Simulation summary

Heusler MnNi2Ge; DFT-LDA; net magnetic moment μ 0.92 μ_B/atom